First-principles data

With MACE-MPA-0 (machine-learned potential), we obtain for PbAl2ZrO6 in P-3m1 an elastic stiffness coefficient c44 of 84.87 GPa, a Hill-averaged Poisson ratio of 0.336, a longitudinal sound speed in the polycrystalline material of 5.808 km/s, an aggregate shear-wave velocity V_S of 2.889 km/s and a Debye temperature from elastic constants of 416.2 K.
With HSE, we obtain for tetragonal PtRh2 in I4/mmm (remark: doubtful: it includes the strain energy of another functional's geometry) a formation energy of -0.02 eV atom⁻¹.
With optB86b-vdW+U, we obtain for orthorhombic V3SnO8 in Immm a maximum local spin moment of 1.062 Bohr magnetons.
With LDA, we obtain for tetragonal TaNi2Si2 in I4/mmm (remark: without LO-TO splitting) an ω_max(Γ) of 570 cm-1.